Simulation summary

a free-standing (111) film of 5 cation layers cut from polar orthorhombic (Pca21) ZrO2, polar axis c, with 1 HF taken up on each face per 46 Å² cell / PBEsol on r2SCAN+rVV10 geometries (remark: not checked against measurements) / energy of the parent bulk crystal relative to the bulk monoclinic (P21/c) phase: 52.3 meV per cation
a free-standing (100) film of 8 cation layers cut from cubic (Fm-3m) HfO2, bare, held to its symmetry / r2SCAN+rVV10 (remark: not checked against measurements) / energy of the parent bulk crystal relative to the bulk monoclinic (P21/c) phase: 203.1 meV per cation
a free-standing (101) film of 12 cation layers cut from polar orthorhombic (Pca21) Hf0.5Zr0.5O2, polar axis c, Hf and Zr in alternate planes, bare / one-shot HSE06 on r2SCAN+rVV10 orbitals and geometries (remark: not checked against measurements) / energy of the parent bulk crystal relative to the bulk monoclinic (P21/c) phase: 66.1 meV per cation